DFT results

According to Stillinger-Weber (force field), HgZn2SeTe2 [Imm2] (remark: without LO-TO splitting) has a top zone-centre optical mode of 304 cm^-1. According to MACE-MPA-0 (machine-learned potential), Ga2AlN2Sb [P3m1] (remark: doubtful: the cell is unstable against strain in DFT) has an elastic stiffness c44 of 8.94 GPa and a VRH Poisson's ratio of 0.316. According to DFT (r2SCAN), Ti2NbV2Fe [C2/m] (-1.5% biaxial strain in the (100) plane) has a maximum first-shell Ti–neighbour separation r_max of 3.135 Å and a strain component in the direction normal to (100) of 1.567 %. At the DFT (PBEsol) level, GaBAl4N6 [Cm] shows an empirically predicted hardness H_V of 19.82 GPa, a polycrystalline longitudinal sound velocity of 10.07 km/s, a transverse acoustic velocity v_T in polycrystalline form of 5.828 km/s and an elastic-constant Debye temperature T_D of 901.2 K. According to hybrid DFT (HSE06), K3Hf2ZrTe6 [Cm] has a ΔH_f of -1.04 eV atom⁻¹. At the PET-OMAD-S (machine-learned potential) level, hexagonal Na3Sb [P63/mmc] shows a Hill shear modulus of 12.78 GPa, a Young's modulus (Voigt–Reuss–Hill average) of 31.46 GPa, an elastic stiffness c11 of 41.84 GPa, an elastic stiffness c12 of 13.82 GPa, an elastic stiffness c13 of 4.66 GPa and an elastic stiffness c33 of 45.71 GPa. According to AM05, Al4PAsSb2 [P3m1] has a calculated bandgap of 0.32 eV. At the DFT-LDA level, Cd2ZnSe2Te [I-4m2] (remark: without LO-TO splitting) shows a top zone-centre optical mode of 200 cm^-1. According to hybrid DFT (HSE06), CsNaTa2O6 [Fm-3m] has a density of 7.810 g/cc, an average nearest-neighbour interatomic distance of 2.180 Å, an a of 8.052 Å and a mean distance between the cesium site and the 12 closest atoms of 2.847 Å. According to DFT (r2SCAN), CaLaCu4 [Imm2] (on the lattice of CaLaAu4) (remark: without LO-TO splitting) has a top zone-centre optical mode of 160 cm^-1. At the DFT (r2SCAN) level, LuTaS4 [C2/c] (+0.5% uniaxial strain along [001]) shows a cell volume per atom of 21.0 Å3/atom. At the DFT (PBEsol) level, Lu4Cu4O4SSe3 [P4mm] shows a ΔH_f of -1.97 eV atom⁻¹.